First-principles data

Q: What does HISS give for ScIn8(AsF6)7F6 (R-3)?
A: The calculated band gap by HISS is 2.59 eV.

Task: estimate the RPBE result for the (111) surface of L12 ScIr3 (Pm-3m).
Answer: adsorption energy of O by RPBE -0.27 eV, adsorption energy of N by RPBE -1.29 eV and adsorption energy of N less that of O by RPBE -1.019 eV

Task: estimate the r2SCAN+rVV10 result for a (131)-oriented surface of Y6As5Te (C2/m).
Answer: work function 3.47 eV

Q: What does GGA-PBEsol give for a (21-30)-oriented surface of Ho5Tl4 (P6_3/mcm)?
A: The surface energy is 1.18 J/m².

Q: What does r2SCAN+rVV10 give for La4Sb3Te (I4/mmm)?
A: The volume is 34.5 Å³ per atom.

Q: What does the study of doping limits (r2SCAN+rVV10, against HSE06's band edges) give for Zn3TeS2 (Cc)?
A: The n-type doping limit below the conduction-band bottom is 0.26 eV and the p-type doping limit above the valence-band top is -0.34 eV.

Q: What does r2SCAN+rVV10 give for the (11-1) surface of CsSbI4 (C2/c)?
A: The surface energy is 0.18 J/m².

Q: What does r2SCAN+rVV10 give for PbNb6Te8 (P-3)?
A: The magnetic moment is 0.00 μB per atom.

Task: estimate the the study of a defect in DD-RSH-CAM (with r2SCAN+rVV10's lattice and size correction) result for an O_i center in In2SiS3 (P-1).
Answer: defect's acceptor level by DD-RSH-CAM, above the valence-band top 0.78 eV and defect's deepest level by DD-RSH-CAM, from the nearer band edge 0.78 eV

Task: estimate the r2SCAN+rVV10 result for AuScS2 (R-3m).
Answer: volume 22.4 Å³ per atom

Task: estimate the r²SCAN result for a (001)-oriented surface of LaMn2Ge2 (I4/mmm).
Answer: work function 2.56 eV

Task: estimate the r2SCANh result for BaSr7Ta16O48 (Cm).
Answer: calculated band gap 4.67 eV

Q: What does PBE0 give for Ca7Mg4NiO12 (P3m1) (remark: the magnetic order is undecided)?
A: The largest atomic moment is 1.73 μB, the magnetisation is 0.08 T and the lead of parallel spins over the best other order is 0.0 meV per magnetic atom.

Q: What does DD-RSH-CAM with spin-orbit coupling give for GaAl2Te3 (C2/m)?
A: The calculated excess of the least direct gap over the band gap by DD-RSH-CAM is 0.14 eV.

Q: What does r²SCAN give for a (011)-oriented surface of La6Ir3Pd (Amm2)?
A: The surface energy is 0.78 J/m².

Q: What does HSE give for CdAl4Sb4S (R3m)?
A: The volume is 28.6 Å³ per atom.

Task: estimate the r²SCAN result for PtSiSb (Pbca).
Answer: magnetic moment 0.00 μB per atom

Task: estimate the r2SCAN+rVV10 result for In2SnTe (R3m).
Answer: shear modulus 14 GPa and Young's modulus 37 GPa

Task: estimate the r²SCAN result for Sc7IrMo12O48 (P1).
Answer: volume 17.9 Å³ per atom

Q: What does r²SCAN give for the (01-15) surface of Y2Al3Si (R-3m)?
A: The surface energy is 1.28 J/m².

Task: estimate the DD-RSH-CAM with spin-orbit coupling result for CsBF4 (Pnma).
Answer: calculated band gap 14.76 eV

Q: What does r2SCAN+rVV10 give for Hf4Bi3Te (P4mm)?
A: The magnetic moment is 0.00 μB per atom.

Q: What does r2SCAN with the RPA's correction give for B2 YAu (Pm-3m)?
A: The mean energy of a set of vacancies with the RPA's correction is 1.44 eV.

Task: estimate the HSE result for Ba2In2O5 (Ima2).
Answer: magnetic moment 0.00 μB per atom